DFT results

crystal & space group & system & theory & remark & result \\
\hline
La2PtAl6Si4 & R-3m & Sn substituting for Si (site 1 of 2), 1 in 16 & optB88-vdW & - & DOS within ~0.4 eV of E_F 0.283 states/eV per atom \\
SrPd2In & R-3m & - & r2SCAN+D3(BJ) & - & DOS within ~0.4 eV of E_F 0.452 states/eV per atom \\
Sr8ZnBi5 & I-4 & neutral Zn-on-Bi antisite (site 1 of 2), 28-atom cell & HSE & - & DOS within ~0.4 eV of E_F 0.513 states/eV per atom \\
Pd₆NiAg & P4/mmm & neutral Ni on the Pd site (Ni_Pd) (next to 2 Ag, 2 Ni and 8 Pd), cell size N_atoms = 32 & GGA-PBEsol & - & DOS within ~0.4 eV of E_F 1.348 states/eV per atom; spin polarization near the Fermi level -33.55 %; net μ_spin per cell 8.547 μB; largest local magnetic moment (spin contribution) 0.902 μB \\
Cm3CdO4 & R-3m & - & GGA-PBEsol & doubtful & DOS within ~0.4 eV of E_F 0.567 states/eV per atom \\
Ta4TiV3Fe4 & P2/m & - & r²SCAN & - & DOS within ~0.4 eV of E_F 1.007 states/eV per atom; G_VRH 88.55 GPa; VRH Young's modulus 235.8 GPa; enthalpy of mixing ΔH_mix from the Imma end members TaVFe and TaTiFe 21.79 meV per atom; Poisson's ratio (Voigt–Reuss–Hill average) 0.332; longitudinal sound velocity v_l (polycrystalline) 5.540 km s⁻¹ \\
Ba₅Sr₄Ca₄ & P1̄ & neutral Ba monovacancy (V_Ba) (site 1 of 3), cell size N_atoms = 26 & HISS & - & DOS within ~0.4 eV of E_F 1.161 states/eV per atom \\
YRuIrSi₂ & I4̄m2 & Pd incorporated on the Ru sublattice (Pd_Ru), x_Pd = 11.1% & TM & - & DOS within ~0.4 eV of E_F 0.356 states/eV per atom \\
VIr3 & Pm-3m & In substituting for V, 1 in 8 & r²SCAN & - & DOS within ~0.4 eV of E_F 0.573 states/eV per atom \\
Zr6NO & P-31c & neutral N vacancy, 32-atom cell & r²SCAN & - & DOS within ~0.4 eV of E_F 0.631 states/eV per atom \\
Hf₂ZrVS₈ & P2/m & N incorporated on the S sublattice (N_S) (next to 2 Hf and 1 V), on 1 of 16 sublattice sites & vdW-DF-cx & - & DOS within ~0.4 eV of E_F 0.199 states/eV per atom; spin polarization near the Fermi level 64.12 %; net μ_spin per cell 0.959 μB; largest local magnetic moment (spin contribution) 1.006 μB \\
Ta₄NbMo₂C₇ & Cm & Mn incorporated on the Mo sublattice (Mn_Mo) (site 1 of 2), on 1 of 6 sublattice sites & GGA-PBEsol & - & DOS within ~0.4 eV of E_F 0.395 states/eV per atom; spin polarization near the Fermi level 0.64 %; net μ_spin per cell 2.676 μB; largest local magnetic moment (spin contribution) 2.393 μB \\